| compound | space group | system | functional | remark | result |
|---|---|---|---|---|---|
| ZnInGaO₄ | R3m | substitutional N on the O site (NO), ordered model, (3 Ga + 1 Zn)-coordinated O site, neutral, 1 unpaired electron, 1e20 defects/cm³, 300 K, relaxation-time approximation | PBEsol (partly with r2SCAN force constants) + T-matrix and Boltzmann transport | the same calculation in r2SCAN missed its lab check; leaves out scattering by the defect's spin or reorientation; the real, disordered material conducts heat much less well | frequency below which phonons carry 50% of the heat 1.6 THz; MFP at the 50% point of the phonon thermal conductivity accumulation function 190 nm |
| Si0.5Ge0.5(100)-(2×1), with one H on each dimer atom | - | etch step (*GeH)(*Si)2SiH + HF(g) → (*GeH)(*Si)SiHF + *SiH (HF breaking the Si-Si back bond), at the Si that starts bonded to H at 1.49, Si at 2.35, Si at 2.36 and Ge at 2.46 Å, whose 2.36 Å bond breaks, 1.22 nm² cell | r2SCAN+rVV10 | one random arrangement of the alloy | outward dipole moment of the cell at the TS relative to the unreacted surface -0.09 e Å; partial atomic charge (Hirshfeld) of the reacting F in the transition structure -0.20 e; partial atomic charge (Hirshfeld) of the reacting H in the transition structure 0.01 e; dipole change Δμ per cell along the outward surface normal (adsorbed-product state minus starting surface) -0.11 e Å |
| amorphous multicomponent oxide with In, Ga and Zn cations in a mole ratio of 5:1:6 | - | O atom (of a hydroxyl; neighbours Zn at 2.03 Å (which has 4 O), In at 2.16 Å (5 O); H at 1.018 Å; 1.02 Å from the defect) at interstitial H (charge -1; as a hydroxyl; nearest metals Zn at 2.3 Å, In at 2.6 Å, In at 2.8 Å, Zn at 2.9 Å and In at 2.9 Å) | r²SCAN | not checked against measurements; a learned potential made the glass; it may ionize in a larger cell; metals trap two of the electrons, and in HSE06 such forms are almost never as stable as charge +1; without the cell's charged background, about 0.2 eV higher per unit of positive charge; with the core hole its sign may differ | initial-state O 1s core-level binding energy shift relative to the O average in the defect-free film 0.32 eV; initial-state contribution to the O 1s binding energy shift, referenced to the same atom with no defect present 0.49 eV |
| hydroxylated w-ZnO(0001) with a bridging OH coverage of 5.6 nm⁻² | - | C atom (in C2H5Zn; bonded to 2 H, C and Zn) of the adsorbed product of the step O-H* + ZnEt2 → O-ZnEt* + C2H6, adsorbate coverage of 0.92 per nm² | HSE06 ΔSCF on r2SCAN+rVV10 geometries | its lab check passed, but had no case like this; the slab has an unscreened polarization field; the slab's own field lowers the top's lines by roughly 0.2 eV against the substrate's; the product may have lower forms | C 1s XPS binding energy referred to the vacuum level of the surface before adsorption and calibrated to a single measured peak 287.21 eV |
| hafnium-doped wurtzite GaN (18.8% of the cation sites) with 6.25% compensating cation vacancies | - | zero external stress, random alloy modelled by one Ga₃₆Hf₉N₄₈ SQS | r²SCAN | the same calculation in r2SCAN+rVV10 missed its lab check | ε∞,⊥ 5.67; high-frequency dielectric constant parallel to the c axis 5.85 |
| GaN(0001), with OH on three in four of the top Ga atoms and H2O on the rest | - | surface O atom (bonded to H and Ga, and to Mo of the adsorbate; 0.1 Å below the adsorbate-free surface's top heavy atom; one of 2 alike) beside the adsorbed product of the step O-H* + MoO2Cl2 → O-MoO2Cl* + HCl, coverage 0.95 per nm² | r2SCAN ΔSCF on r2SCAN+rVV10 geometries | its lab check passed, but had no case like this; the slab has an unscreened polarization field; the surface is metastable, as it has a lower form; the slab's own field lowers the top's lines by roughly 0.2 eV against the substrate's; the product may have lower forms | O 1s XPS binding energy referred to the vacuum level of the surface before adsorption and calibrated to a single measured peak 536.41 eV |
| organosilicate glass (SiCOH) with one methyl group to each Si (modelled as Si22C22O33H66) | - | reaction Si-O + HF → Si-F + H-O of one molecule with one Si-O bond, at one 1.63 Å bond picked as typical, with the attacked Si bonded to 3 O and 1 C, and the leaving O to 2 Si at an angle of 148° to the bond, in the product | r2SCAN+rVV10 | the glass is a bond-switching model | d(Si–O) between the attacked and leaving atoms 3.01 Å; d(Si–F) between the attacked atom and the F from the molecule 1.60 Å; separation between the incoming molecule's F and the transferred H 3.00 Å; separation between the departing oxygen and the hydrogen being transferred 0.97 Å |
| elementary step CHC* → C2* + H* on O-covered Mo(110) with 14.3 preadsorbed O atoms per nm² | - | periodic surface cell of 1.12 square nanometres | harmonic transition-state theory on r2SCAN+rVV10//rev-vdW-DF2 | the same calculation in rev-vdW-DF2 missed its lab check on clean surfaces' barriers; the surface itself rearranges; the layer rearranges into a higher form than its reference, and a lower one may exist; an adsorbed atom has sunk below the surface; the search may have missed a lower arrangement of the layer; no saddle, and the path may rise further | log10(k_rev/s⁻¹) at 300 °C, per site at unit coverages -1.9 |
| gas-phase reaction MoF3Cl2 → MoF3Cl + Cl | - | - | a collision-limit estimate on ωB97M(2)//PBE0-D3(BJ) | not checked against measurements | log10 of the upper limit to the high-pressure-limit rate constant (s⁻¹) at 200 °C -9.9; log10 of the upper limit to the high-pressure-limit rate constant (s⁻¹) at 300 °C -5.2; log10 of the upper limit to the high-pressure-limit rate constant (s⁻¹) at 400 °C -2.0 |
| BBB on MnP-type RhSi(011), Si-terminated, in the b < a < c axis setting | - | - | rev-vdW-DF2 | - | shortest interfacial B–Si bond, adsorbate B to surface Si 1.98 Å; shortest interfacial B–Rh bond, adsorbate B to surface Rh 2.19 Å; maximum B-B bond length within the adsorbate 1.65 Å |
| a single Ru adatom at an A step (with a square microfacet) of Ru(0001) | - | - | PBEsol | the same calculation in r2SCAN+rVV10 missed its lab check on barriers | migration barrier on the upper terrace, by hopping 0.681 eV; Ea for hopping along the step foot 1.250 eV; activation energy for hopping down over the step edge, starting at the upper edge 1.083 eV; Ehrlich–Schwoebel barrier for hopping (step-descent saddle energy minus terrace saddle energy) 0.518 eV; downhill exchange barrier at the step, from the upper edge 0.596 eV; ΔEES for the exchange mechanism, ETS(descent) − ETS(terrace) 0.031 eV |
| the gas-phase ligand exchange RhCl(CO)2 + BH3 → RhH(CO)2 + BH2Cl | - | - | ωB97M-V//ωB97X-D3(BJ) | not checked against measurements | heat of reaction ΔH at 298 K -18.4 kJ/mol; reaction Gibbs energy ΔrG at 100 °C and 1 bar -26.9 kJ/mol; reaction Gibbs energy ΔrG at 200 °C and 1 bar -29.3 kJ/mol; reaction Gibbs energy ΔrG at 300 °C and 1 bar -31.7 kJ/mol; reaction Gibbs energy ΔrG at 400 °C and 1 bar -34.1 kJ/mol |